Relaxed structures from a DFT study of interstitial Li at the C core of the basal 90° Shockley partial in SiC (P63mc)

They can include metastable forms and reference structures, such as a clean host or a free molecule. Learned potentials proposed many of the starting structures, and made any amorphous part.

The defect in the dipole's cell (C448LiSi448, charge -1), relaxed in r2SCAN:
897
Lattice="19.5527 -20.1928 -1.5565 17.7566 20.1928 1.5522 0 0 12.3107" pbc="T T T"
C 8.874 -5.484 -0.051
C 10.572 -2.941 -0.054
Si 8.736 -2.399 -0.083
C 17.575 -17.964 -0.011
Si 19.368 -17.343 -0.005
C 19.453 -15.449 -0.007
Si 15.938 -14.792 -0.01
Si 21.244 -14.827 -0.007
C 15.969 -12.901 -0.011
C 21.283 -12.923 -0.011
Si 14.205 -12.268 -0.012
Si 19.512 -12.288 -0.011
Si 24.854 -12.316 -0.017
C 14.202 -10.395 -0.014
C 19.521 -10.396 -0.013
C 24.865 -10.402 -0.014
Si 12.427 -9.778 -0.015
Si 17.742 -9.763 -0.013
Si 23.085 -9.759 -0.013
Si 28.432 -9.766 -0.016
C 12.408 -7.903 -0.021
C 17.721 -7.871 -0.015
C 23.076 -7.847 -0.013
C 28.44 -7.835 -0.01
Si 8.88 -7.336 -0.031
Si 14.17 -7.273 -0.016
Si 19.491 -7.241 -0.014
Si 24.858 -7.202 -0.011
Si 30.232 -7.209 -0.018
C 14.131 -5.4 -0.017
C 19.44 -5.351 -0.015
C 24.83 -5.288 -0.007
C 30.257 -5.29 -0.021
Si 5.398 -4.814 -0.008
Si 10.615 -4.808 -0.039
Si 15.875 -4.742 -0.017
Si 21.205 -4.707 -0.015
Si 32.076 -4.691 -0.011
Si 26.619 -4.621 0.029
C 5.474 -2.929 0.003
C 15.783 -2.853 -0.014
C 21.095 -2.812 -0.018
C 32.157 -2.784 -0.015
Si 3.774 -2.237 0.025
Si 13.995 -2.24 -0.023
Si 19.275 -2.197 -0.016
Si 24.646 -2.117 0.007
Si 30.371 -2.108 -0.029
C 13.852 -0.351 0.012
C 19.076 -0.312 -0.014
C 36 -0.304 -0.002
C 26.566 -2.685 0.089
C 4.031 -0.352 0.084
Si 5.955 0.205 0.139
Si 27.173 0.539 0.367
Si 9.231 0.236 1.329
Si 25.085 0.535 1.398
C 20.225 -17.981 1.538
C 22.118 -15.468 1.534
C 16.804 -15.43 1.528
Si 23.921 -14.858 1.528
Si 18.584 -14.807 1.529
C 13.326 -12.878 1.527
C 18.622 -12.911 1.527
C 23.953 -12.943 1.524
Si 16.856 -12.278 1.526
Si 22.179 -12.299 1.527
C 11.548 -10.404 1.524
C 16.859 -10.395 1.524
C 22.191 -10.396 1.526
C 27.539 -10.412 1.523
Si 9.772 -9.799 1.524
Si 15.083 -9.77 1.524
Si 20.409 -9.763 1.526
Si 25.76 -9.759 1.525
C 9.761 -7.934 1.514
C 15.062 -7.888 1.521
C 20.392 -7.863 1.525
C 25.761 -7.835 1.527
Si 11.519 -7.297 1.515
Si 16.824 -7.252 1.523
Si 22.168 -7.228 1.526
Si 27.548 -7.192 1.533
C 6.231 -5.477 1.532
C 11.49 -5.426 1.508
C 16.774 -5.368 1.522
C 22.122 -5.332 1.526
C 27.556 -5.271 1.545
Si 8.002 -4.912 1.497
Si 13.234 -4.772 1.514
Si 18.529 -4.724 1.523
Si 23.894 -4.678 1.529
Si 29.382 -4.658 1.532
C 8.007 -3.098 1.465
C 13.157 -2.884 1.515
C 18.421 -2.832 1.523
C 23.782 -2.783 1.531
C 29.452 -2.76 1.532
Si 11.379 -2.299 1.523
Si 16.617 -2.212 1.526
Si 21.946 -2.176 1.526
Si 33.11 -2.174 1.528
C 11.131 -0.388 1.509
C 16.422 -0.327 1.546
C 21.706 -0.293 1.522
C 33.352 -0.28 1.502
Si 19.908 0.329 1.529
Si 35.154 0.337 1.527
Si 29.923 0.396 1.524
C 8.955 2.121 1.467
C 14.397 2.185 1.535
C 19.735 2.221 1.531
C 24.916 2.387 1.547
Si 10.756 2.751 1.51
Si 16.165 2.824 1.533
Si 21.476 2.866 1.533
Si 31.857 2.897 1.544
C 5.249 4.687 1.543
C 10.692 4.658 1.525
C 16.076 4.716 1.534
C 21.402 4.75 1.54
C 31.92 4.783 1.543
Si 7.059 5.298 1.515
Si 12.472 5.314 1.53
Si 17.844 5.356 1.536
Si 23.151 5.405 1.548
Si 28.428 5.463 1.547
C 7.078 7.224 1.529
C 12.445 7.226 1.536
C 17.801 7.251 1.54
C 23.121 7.283 1.546
C 28.427 7.327 1.542
Si 10.654 7.848 1.534
Si 16.015 7.87 1.539
Si 21.343 7.887 1.543
Si 26.652 7.921 1.548
C 10.657 9.769 1.54
C 16.006 9.765 1.542
C 21.326 9.762 1.543
C 26.643 9.781 1.539
Si 14.227 10.4 1.542
Si 19.556 10.395 1.543
Si 24.867 10.388 1.542
C 14.247 12.307 1.546
C 19.565 12.285 1.547
C 24.863 12.254 1.54
Si 16.035 12.928 1.547
Si 21.34 12.897 1.546
C 2.871 -2.876 1.555
Si 6.336 -2.37 1.575
Si 27.661 -2.094 1.605
C 1.328 -0.319 1.559
Si 3.142 0.296 1.577
Si 14.601 0.291 1.563
C 3.348 2.189 1.56
C 30.082 2.29 1.557
Si 5.185 2.778 1.556
Si 26.666 2.994 1.599
C 26.668 4.849 1.572
C 16.088 14.822 1.551
C 21.377 14.777 1.551
Si 17.884 15.448 1.554
C 17.992 17.344 1.562
Si 16.247 17.994 1.556
C 28.154 -0.239 1.736
C 6.688 -0.544 1.841
C 8.232 -0.546 2.626
C 8.874 -5.497 3.044
Si 10.606 -4.823 3.047
Si 8.779 -2.364 2.953
Si 24.689 -2.121 3.039
C 24.421 -0.238 2.995
C 30.815 -0.249 3.014
Si 22.567 0.36 3.04
Si 7.935 2.725 3.005
C 7.951 4.645 3.041
C 17.568 -17.963 3.067
Si 19.362 -17.341 3.073
C 19.449 -15.447 3.07
Si 15.949 -14.779 3.068
Si 21.24 -14.824 3.07
C 15.976 -12.893 3.067
C 21.281 -12.921 3.066
Si 14.208 -12.271 3.067
Si 19.511 -12.288 3.067
Si 24.855 -12.316 3.061
C 14.204 -10.397 3.064
C 19.519 -10.395 3.065
C 24.866 -10.402 3.064
Si 12.429 -9.783 3.06
Si 17.741 -9.764 3.064
Si 23.085 -9.759 3.065
Si 28.432 -9.765 3.064
C 12.412 -7.911 3.051
C 17.72 -7.872 3.062
C 23.077 -7.847 3.065
C 28.44 -7.834 3.073
Si 8.88 -7.346 3.058
Si 14.169 -7.274 3.056
Si 19.489 -7.241 3.063
Si 24.859 -7.203 3.066
Si 30.232 -7.209 3.075
C 14.128 -5.397 3.051
C 19.438 -5.352 3.063
C 24.833 -5.292 3.066
C 30.259 -5.291 3.083
Si 5.392 -4.827 3.083
Si 15.871 -4.741 3.058
Si 21.202 -4.709 3.064
Si 32.083 -4.699 3.075
Si 26.622 -4.623 3.073
C 5.46 -2.954 3.112
C 10.558 -2.931 3.052
C 15.77 -2.849 3.06
C 21.088 -2.817 3.063
C 32.176 -2.803 3.079
C 26.574 -2.69 3.076
Si 3.761 -2.251 3.102
Si 13.974 -2.24 3.062
Si 19.272 -2.198 3.063
Si 30.409 -2.112 3.069
C 3.942 -0.353 3.131
C 13.703 -0.36 3.105
C 19.066 -0.314 3.061
C 35.988 -0.302 3.079
Si 11.807 0.222 3.124
Si 0.492 0.32 3.099
Si 17.268 0.314 3.069
Si 32.558 0.362 3.052
C 6.06 2.127 3.092
C 11.668 2.122 3.074
C 17.084 2.207 3.067
C 22.363 2.247 3.073
C 32.707 2.257 3.077
C 27.528 2.379 3.146
Si 2.485 2.826 3.1
Si 13.46 2.782 3.074
Si 18.835 2.845 3.068
Si 24.077 2.931 3.096
Si 34.482 2.873 3.078
Si 29.278 3.002 3.092
C 13.382 4.682 3.071
C 18.748 4.732 3.074
C 24.036 4.802 3.098
C 29.301 4.854 3.082
Si 9.76 5.274 3.062
Si 15.161 5.335 3.074
Si 20.506 5.374 3.078
Si 25.786 5.448 3.105
Si 31.071 5.441 3.082
C 9.759 7.206 3.072
C 15.124 7.239 3.077
C 20.466 7.262 3.081
C 25.772 7.313 3.09
Si 7.978 7.857 3.071
Si 13.333 7.858 3.077
Si 18.685 7.878 3.079
Si 23.995 7.905 3.085
Si 29.311 7.926 3.081
C 13.331 9.766 3.081
C 18.671 9.764 3.081
C 23.982 9.77 3.081
Si 11.551 10.415 3.079
Si 16.896 10.398 3.082
Si 22.207 10.387 3.082
C 11.565 12.341 3.084
C 16.913 12.296 3.085
C 22.206 12.262 3.085
Si 13.362 12.949 3.084
Si 18.694 12.917 3.087
Si 23.978 12.859 3.081
C 13.405 14.85 3.086
C 18.743 14.805 3.092
Si 20.529 15.425 3.094
Si 15.215 15.466 3.089
C 15.318 17.365 3.092
Si 18.899 17.978 3.103
Si 5.737 0.233 3.199
Si 27.876 0.566 3.441
Si 8.301 0.204 4.373
C 8.04 -3.016 4.537
Si 29.968 0.543 4.471
C 8.788 2.077 4.531
C 20.22 -17.977 4.611
Si 22.03 -17.359 4.618
C 22.115 -15.463 4.609
C 16.802 -15.432 4.607
Si 23.918 -14.85 4.604
Si 18.583 -14.809 4.609
C 13.323 -12.886 4.606
C 18.622 -12.912 4.607
C 23.952 -12.939 4.601
Si 16.856 -12.278 4.606
Si 22.178 -12.297 4.605
C 11.551 -10.405 4.601
C 16.858 -10.395 4.604
C 22.19 -10.396 4.604
C 27.538 -10.413 4.601
Si 9.773 -9.807 4.602
Si 15.083 -9.768 4.601
Si 20.409 -9.761 4.603
Si 25.76 -9.758 4.603
C 9.765 -7.949 4.593
C 15.06 -7.885 4.597
C 20.394 -7.861 4.602
C 25.76 -7.833 4.606
Si 11.525 -7.315 4.588
Si 16.823 -7.252 4.599
Si 22.171 -7.225 4.603
Si 27.543 -7.183 4.612
C 6.247 -5.47 4.612
C 11.503 -5.453 4.577
C 16.772 -5.368 4.597
C 22.129 -5.327 4.602
C 27.533 -5.247 4.624
Si 8.011 -4.872 4.576
Si 13.243 -4.789 4.593
Si 18.527 -4.725 4.6
Si 23.906 -4.671 4.602
Si 29.337 -4.607 4.608
C 2.867 -2.87 4.638
C 13.177 -2.91 4.594
C 18.418 -2.833 4.599
C 23.817 -2.768 4.593
C 29.335 -2.632 4.604
Si 11.403 -2.357 4.615
Si 6.356 -2.303 4.64
Si 16.616 -2.213 4.598
Si 21.959 -2.174 4.594
Si 33.119 -2.174 4.61
C 1.337 -0.318 4.65
C 16.422 -0.328 4.599
C 21.712 -0.293 4.569
C 33.35 -0.281 4.607
Si 14.604 0.289 4.606
Si 19.914 0.329 4.586
Si 35.148 0.338 4.619
Si 25.126 0.387 4.595
C 3.358 2.188 4.646
C 14.41 2.183 4.602
C 19.734 2.221 4.604
C 24.963 2.285 4.628
C 30.141 2.393 4.62
Si 10.685 2.677 4.594
Si 5.198 2.779 4.646
Si 16.172 2.825 4.605
Si 21.472 2.866 4.609
Si 31.891 2.939 4.618
C 10.656 4.617 4.605
C 5.253 4.686 4.626
C 16.079 4.716 4.61
C 21.4 4.752 4.616
C 26.666 4.836 4.647
C 31.94 4.812 4.619
Si 7.063 5.292 4.6
Si 12.454 5.293 4.608
Si 17.846 5.357 4.613
Si 23.145 5.418 4.624
Si 28.428 5.451 4.63
C 7.079 7.221 4.609
C 12.436 7.215 4.613
C 17.802 7.252 4.617
C 23.117 7.291 4.623
C 28.428 7.319 4.622
Si 10.652 7.851 4.612
Si 16.015 7.87 4.616
Si 21.341 7.89 4.621
Si 26.653 7.918 4.626
C 10.657 9.771 4.617
C 16.006 9.765 4.619
C 21.325 9.764 4.622
C 26.644 9.777 4.617
Si 14.228 10.403 4.619
Si 19.554 10.395 4.621
Si 24.866 10.384 4.62
C 24.862 12.25 4.619
C 14.246 12.31 4.622
C 19.563 12.283 4.625
Si 16.035 12.929 4.624
Si 21.338 12.894 4.625
C 16.086 14.823 4.628
C 21.372 14.771 4.632
Si 17.882 15.45 4.631
C 17.989 17.347 4.639
Si 16.242 17.994 4.634
Si 27.382 -2.066 4.671
C 6.551 -0.407 4.75
Si 3.158 0.296 4.683
Si 26.672 2.975 4.673
C 11.013 -0.529 4.803
C 26.899 -0.233 4.797
C 9.471 -0.557 5.557
Si 8.966 -2.386 6
C 17.573 -17.964 6.144
C 19.452 -15.448 6.149
Si 15.939 -14.792 6.145
Si 21.243 -14.825 6.15
C 15.97 -12.902 6.144
C 21.282 -12.922 6.145
Si 14.206 -12.27 6.143
Si 19.512 -12.288 6.145
Si 24.854 -12.317 6.14
C 14.204 -10.397 6.14
C 19.52 -10.395 6.142
C 24.865 -10.402 6.142
Si 12.429 -9.784 6.14
Si 17.742 -9.763 6.141
Si 23.084 -9.759 6.143
Si 28.432 -9.766 6.14
C 12.411 -7.911 6.134
C 17.721 -7.871 6.138
C 23.077 -7.847 6.143
C 28.44 -7.835 6.146
Si 8.881 -7.352 6.128
Si 14.17 -7.276 6.138
Si 19.49 -7.241 6.14
Si 24.858 -7.202 6.145
Si 30.232 -7.209 6.138
C 8.886 -5.506 6.106
C 14.13 -5.4 6.135
C 19.44 -5.351 6.138
C 24.831 -5.289 6.149
C 30.257 -5.29 6.134
Si 10.641 -4.882 6.135
Si 5.398 -4.815 6.148
Si 15.875 -4.744 6.137
Si 21.205 -4.708 6.139
Si 32.076 -4.691 6.144
C 10.651 -3.055 6.137
C 15.782 -2.854 6.138
C 21.096 -2.812 6.134
C 32.156 -2.784 6.14
Si 13.993 -2.247 6.137
Si 19.278 -2.197 6.134
Si 30.371 -2.108 6.126
C 13.807 -0.361 6.145
C 19.085 -0.312 6.13
C 24.242 -0.263 6.098
C 30.636 -0.215 6.079
Si 17.276 0.314 6.133
Si 22.501 0.35 6.121
Si 32.49 0.373 6.125
C 11.702 2.124 6.123
C 17.086 2.207 6.142
C 22.354 2.246 6.144
Si 7.956 2.715 6.118
Si 13.477 2.795 6.134
Si 18.838 2.843 6.145
C 7.959 4.641 6.137
C 13.389 4.69 6.145
Si 9.761 5.277 6.143
Si 15.166 5.339 6.148
C 9.759 7.208 6.149
Si 7.978 7.857 6.15
Si 19.366 -17.342 6.151
Si 26.619 -4.621 6.184
C 5.47 -2.933 6.16
C 26.566 -2.685 6.244
Si 3.771 -2.24 6.181
Si 24.647 -2.117 6.162
C 4.024 -0.348 6.243
C 35.992 -0.304 6.151
Si 12 0.229 6.183
Si 0.477 0.323 6.171
C 6.092 2.14 6.204
C 32.695 2.258 6.156
C 27.517 2.356 6.224
Si 24.071 2.935 6.15
Si 34.478 2.869 6.16
Si 29.27 2.95 6.175
C 18.75 4.731 6.152
C 24.033 4.804 6.156
C 29.295 4.823 6.168
Si 20.507 5.373 6.156
Si 25.786 5.445 6.179
Si 31.064 5.429 6.16
C 15.127 7.241 6.153
C 20.466 7.262 6.159
C 25.772 7.311 6.167
Si 13.335 7.857 6.151
Si 18.685 7.878 6.157
Si 23.995 7.904 6.163
Si 29.312 7.925 6.158
C 13.333 9.764 6.156
C 18.67 9.764 6.16
C 23.982 9.768 6.16
Si 11.554 10.411 6.157
Si 16.896 10.398 6.159
Si 22.209 10.388 6.16
C 11.571 12.33 6.162
C 16.912 12.296 6.163
C 22.211 12.266 6.162
Si 13.365 12.946 6.164
Si 18.693 12.917 6.164
Si 23.986 12.862 6.16
C 13.411 14.846 6.168
C 18.741 14.806 6.17
Si 20.526 15.427 6.173
Si 15.217 15.465 6.168
C 15.323 17.363 6.172
Si 18.895 17.979 6.185
Si 5.909 0.24 6.322
Si 27.173 0.539 6.523
Si 9.43 0.194 7.411
C 8.063 -3.029 7.544
Si 8.023 -4.874 7.626
Si 25.085 0.535 7.554
C 8.982 2.088 7.591
C 20.224 -17.981 7.694
C 22.117 -15.468 7.691
C 16.805 -15.43 7.684
Si 23.921 -14.858 7.687
Si 18.584 -14.808 7.686
C 13.326 -12.878 7.683
C 18.622 -12.911 7.683
C 23.953 -12.943 7.682
Si 16.856 -12.279 7.682
Si 22.179 -12.299 7.684
C 11.55 -10.405 7.682
C 16.859 -10.396 7.68
C 22.191 -10.397 7.682
C 27.54 -10.413 7.678
Si 9.772 -9.803 7.682
Si 15.084 -9.771 7.679
Si 20.409 -9.763 7.681
Si 25.761 -9.76 7.681
C 9.764 -7.941 7.673
C 15.063 -7.89 7.675
C 20.392 -7.863 7.68
C 25.762 -7.836 7.683
Si 11.528 -7.317 7.681
Si 16.825 -7.254 7.677
Si 22.168 -7.228 7.681
Si 27.548 -7.192 7.689
C 6.249 -5.461 7.681
C 11.509 -5.46 7.681
C 16.777 -5.37 7.675
C 22.122 -5.333 7.681
C 27.556 -5.271 7.7
Si 13.243 -4.779 7.676
Si 18.532 -4.726 7.676
Si 23.894 -4.678 7.685
Si 29.382 -4.658 7.687
C 2.861 -2.877 7.702
C 13.178 -2.892 7.679
C 18.429 -2.834 7.673
C 23.782 -2.783 7.686
C 29.452 -2.76 7.688
Si 6.362 -2.358 7.7
Si 11.404 -2.3 7.662
Si 16.631 -2.213 7.673
Si 21.946 -2.176 7.68
Si 33.109 -2.173 7.684
C 11.207 -0.416 7.709
C 1.31 -0.318 7.707
C 16.453 -0.328 7.669
C 21.706 -0.293 7.676
C 33.35 -0.28 7.657
Si 3.113 0.303 7.725
Si 14.648 0.292 7.676
Si 19.909 0.328 7.68
Si 35.151 0.337 7.683
Si 29.924 0.396 7.679
C 3.34 2.196 7.712
C 14.411 2.186 7.674
C 19.735 2.221 7.685
C 30.082 2.29 7.713
C 24.915 2.387 7.703
Si 5.176 2.799 7.713
Si 10.772 2.754 7.663
Si 16.171 2.827 7.681
Si 21.477 2.865 7.688
Si 31.857 2.896 7.7
C 5.245 4.699 7.698
C 10.694 4.66 7.678
C 16.08 4.718 7.687
C 21.402 4.75 7.696
C 26.668 4.849 7.727
C 31.921 4.782 7.699
Si 7.059 5.295 7.676
Si 12.475 5.315 7.686
Si 17.846 5.358 7.69
Si 23.151 5.404 7.704
Si 28.428 5.462 7.703
C 7.078 7.223 7.687
C 12.446 7.227 7.691
C 17.802 7.252 7.695
C 23.121 7.282 7.702
C 28.428 7.326 7.697
Si 10.655 7.848 7.691
Si 16.015 7.871 7.694
Si 21.343 7.887 7.698
Si 26.652 7.918 7.704
C 10.657 9.769 7.696
C 16.006 9.765 7.697
C 21.327 9.764 7.699
C 26.643 9.777 7.696
Si 14.227 10.4 7.697
Si 19.556 10.395 7.699
Si 24.866 10.383 7.698
C 24.863 12.248 7.697
C 14.246 12.307 7.702
C 19.566 12.285 7.702
Si 16.034 12.928 7.702
Si 21.342 12.897 7.702
C 16.085 14.822 7.707
C 21.378 14.776 7.706
Si 17.88 15.448 7.709
C 17.984 17.343 7.716
Si 16.242 17.994 7.711
Si 27.661 -2.094 7.761
Si 26.666 2.993 7.755
C 6.737 -0.526 7.93
C 28.155 -0.239 7.892
C 8.284 -0.533 8.678
Si 8.803 -2.348 9.091
C 17.57 -17.963 9.224
Si 19.364 -17.342 9.23
C 19.45 -15.448 9.226
Si 15.949 -14.779 9.223
Si 21.241 -14.826 9.227
C 15.976 -12.894 9.222
C 21.281 -12.922 9.223
Si 14.208 -12.271 9.223
Si 19.511 -12.288 9.223
Si 24.857 -12.319 9.217
C 14.205 -10.398 9.22
C 19.52 -10.396 9.221
C 24.867 -10.404 9.22
Si 12.43 -9.784 9.221
Si 17.741 -9.765 9.22
Si 23.085 -9.76 9.22
Si 28.432 -9.766 9.22
C 12.415 -7.914 9.218
C 17.72 -7.873 9.217
C 23.077 -7.848 9.22
C 28.44 -7.834 9.228
Si 8.88 -7.333 9.206
Si 14.173 -7.277 9.213
Si 19.49 -7.242 9.219
Si 24.859 -7.203 9.221
Si 30.232 -7.209 9.23
C 8.874 -5.477 9.185
C 14.138 -5.405 9.208
C 19.439 -5.353 9.218
C 24.833 -5.292 9.221
C 30.259 -5.291 9.239
Si 5.393 -4.82 9.226
Si 10.614 -4.816 9.199
Si 15.88 -4.744 9.214
Si 21.203 -4.71 9.219
Si 32.083 -4.699 9.23
Si 26.622 -4.623 9.229
C 5.459 -2.95 9.228
C 10.572 -2.933 9.182
C 15.797 -2.854 9.211
C 21.09 -2.817 9.218
C 32.176 -2.803 9.236
C 26.574 -2.69 9.232
Si 3.757 -2.248 9.236
Si 14.015 -2.234 9.21
Si 19.274 -2.2 9.217
Si 24.687 -2.121 9.195
Si 30.409 -2.112 9.225
C 3.918 -0.352 9.25
C 13.844 -0.349 9.199
C 19.069 -0.316 9.213
C 35.985 -0.302 9.234
C 24.419 -0.238 9.151
C 30.815 -0.249 9.17
Si 11.998 0.234 9.241
Si 17.273 0.311 9.216
Si 22.563 0.359 9.196
Si 32.558 0.362 9.209
C 6.058 2.13 9.226
C 11.708 2.133 9.203
C 17.084 2.206 9.22
C 22.361 2.246 9.229
C 32.707 2.257 9.233
Si 7.951 2.682 9.154
Si 13.478 2.793 9.219
Si 18.835 2.844 9.223
Si 34.483 2.872 9.234
Si 29.278 3.002 9.247
C 7.958 4.622 9.193
C 13.394 4.691 9.224
C 18.749 4.731 9.229
C 29.301 4.854 9.237
Si 9.763 5.265 9.219
Si 15.167 5.34 9.229
Si 20.506 5.374 9.233
Si 31.071 5.44 9.237
C 9.759 7.201 9.228
C 15.128 7.243 9.232
C 20.466 7.262 9.236
C 25.772 7.313 9.247
Si 7.979 7.854 9.227
Si 13.335 7.858 9.233
Si 18.686 7.879 9.234
Si 23.995 7.905 9.241
Si 29.311 7.925 9.237
C 13.331 9.766 9.236
C 18.671 9.765 9.237
C 23.982 9.77 9.237
Si 11.552 10.415 9.235
Si 16.897 10.399 9.236
Si 22.209 10.39 9.238
C 11.565 12.341 9.239
C 16.913 12.296 9.24
C 22.212 12.268 9.24
Si 13.362 12.949 9.239
Si 18.693 12.916 9.242
Si 23.986 12.868 9.235
C 13.405 14.85 9.241
C 18.741 14.804 9.246
Si 20.525 15.424 9.246
Si 15.214 15.466 9.245
C 15.316 17.365 9.248
Si 5.71 0.243 9.28
Si 0.489 0.319 9.255
C 27.528 2.379 9.301
Si 2.484 2.826 9.257
Si 24.076 2.93 9.252
C 24.035 4.801 9.254
Si 25.786 5.447 9.261
Si 18.89 17.978 9.254
Si 27.876 0.566 9.596
Si 8.273 0.161 10.574
Si 29.968 0.543 10.627
C 9.764 -7.935 10.745
Si 11.522 -7.297 10.748
C 11.501 -5.428 10.74
Si 7.999 -4.862 10.716
Si 13.255 -4.787 10.746
C 8.005 -3.012 10.656
C 13.208 -2.925 10.74
C 23.815 -2.768 10.749
Si 11.46 -2.296 10.684
C 11.405 -0.469 10.746
C 21.706 -0.294 10.727
Si 19.905 0.327 10.745
C 8.803 2.041 10.694
Si 10.7 2.642 10.732
C 20.225 -17.98 10.768
C 22.118 -15.468 10.764
C 16.802 -15.432 10.763
Si 23.922 -14.859 10.759
Si 18.583 -14.809 10.765
C 13.322 -12.884 10.761
C 18.622 -12.912 10.762
C 23.953 -12.944 10.756
Si 16.856 -12.278 10.762
Si 22.18 -12.299 10.76
C 11.549 -10.403 10.759
C 16.859 -10.395 10.76
C 22.191 -10.397 10.759
C 27.539 -10.415 10.755
Si 9.772 -9.798 10.756
Si 15.084 -9.768 10.758
Si 20.41 -9.762 10.759
Si 25.761 -9.759 10.758
C 15.062 -7.886 10.755
C 20.394 -7.861 10.758
C 25.76 -7.834 10.761
Si 16.824 -7.253 10.756
Si 22.171 -7.225 10.759
Si 27.543 -7.183 10.767
C 6.24 -5.466 10.76
C 16.775 -5.369 10.756
C 22.128 -5.327 10.758
C 27.533 -5.247 10.779
Si 18.53 -4.726 10.757
Si 23.906 -4.671 10.758
Si 29.336 -4.607 10.764
C 2.875 -2.869 10.786
C 18.425 -2.834 10.757
C 29.334 -2.631 10.76
Si 6.323 -2.288 10.757
Si 16.626 -2.215 10.756
Si 21.957 -2.174 10.751
Si 33.121 -2.174 10.766
Si 27.382 -2.066 10.827
C 6.451 -0.406 10.789
C 1.342 -0.32 10.801
C 16.445 -0.33 10.759
C 33.352 -0.282 10.764
Si 3.17 0.288 10.831
Si 14.64 0.289 10.754
Si 35.151 0.337 10.776
Si 25.124 0.386 10.751
C 3.363 2.182 10.798
C 14.415 2.186 10.758
C 19.73 2.22 10.761
C 24.963 2.285 10.784
C 30.141 2.393 10.776
Si 5.207 2.762 10.797
Si 16.174 2.826 10.761
Si 21.469 2.865 10.765
Si 31.891 2.94 10.774
Si 26.672 2.975 10.828
C 10.661 4.603 10.755
C 5.256 4.677 10.78
C 16.083 4.718 10.766
C 21.399 4.751 10.772
C 26.666 4.836 10.803
C 31.94 4.812 10.775
Si 7.068 5.279 10.751
Si 12.456 5.289 10.76
Si 17.848 5.358 10.768
Si 23.145 5.417 10.78
Si 28.428 5.452 10.786
C 7.081 7.213 10.762
C 12.437 7.213 10.768
C 17.804 7.253 10.772
C 23.117 7.291 10.779
C 28.427 7.32 10.778
Si 10.653 7.847 10.766
Si 16.017 7.872 10.771
Si 21.341 7.89 10.776
Si 26.652 7.919 10.782
C 10.657 9.769 10.772
C 16.007 9.766 10.774
C 21.326 9.766 10.776
C 26.643 9.778 10.774
Si 14.228 10.403 10.774
Si 19.555 10.396 10.776
Si 24.867 10.388 10.775
C 14.246 12.31 10.778
C 19.564 12.284 10.78
C 24.864 12.255 10.773
Si 16.035 12.929 10.779
Si 21.339 12.896 10.779
C 16.086 14.823 10.783
C 21.374 14.773 10.782
Si 17.882 15.45 10.786
C 17.989 17.347 10.794
Si 16.242 17.994 10.789
C 26.898 -0.233 10.952
Li 10.387 -0.995 12.119
C 8.656 -0.587 12.156
C 30.637 -0.215 12.234
C 24.241 -0.262 12.254
Si 0.49 0.32 12.328
Si 12.079 0.293 12.267
Si 17.262 0.312 12.306
Si 22.499 0.35 12.277
Si 32.491 0.372 12.281
C 11.714 2.153 12.283
C 17.08 2.206 12.304
C 22.353 2.246 12.3
C 32.695 2.258 12.312
Si 7.955 2.702 12.268
Si 2.485 2.827 12.329
Si 13.484 2.811 12.292
Si 18.834 2.841 12.304
Si 24.07 2.935 12.305
Si 34.479 2.869 12.316
Si 29.27 2.95 12.33
C 7.961 4.635 12.289
C 13.395 4.699 12.301
C 18.748 4.73 12.308
C 24.032 4.804 12.311
C 29.295 4.823 12.323
Si 9.764 5.268 12.292
Si 15.169 5.343 12.303
Si 20.506 5.373 12.311
Si 25.785 5.445 12.335
Si 31.064 5.43 12.315
C 9.761 7.203 12.303
C 15.129 7.244 12.308
C 20.466 7.261 12.314
C 25.771 7.312 12.323
Si 7.979 7.853 12.302
Si 13.335 7.856 12.306
Si 18.685 7.878 12.313
Si 23.995 7.905 12.318
Si 29.311 7.927 12.315
C 13.333 9.763 12.311
C 18.67 9.764 12.315
C 23.982 9.771 12.314
Si 11.554 10.41 12.312
Si 16.896 10.399 12.315
Si 22.209 10.39 12.315
C 11.571 12.329 12.317
C 16.913 12.297 12.318
C 22.21 12.266 12.317
Si 13.365 12.946 12.319
Si 18.694 12.918 12.319
Si 23.984 12.867 12.313
C 13.411 14.846 12.323
C 18.743 14.807 12.324
Si 20.529 15.429 12.325
Si 15.218 15.465 12.324
C 15.325 17.363 12.328
Si 18.901 17.979 12.337
C 6.105 2.119 12.356
C 27.517 2.356 12.38
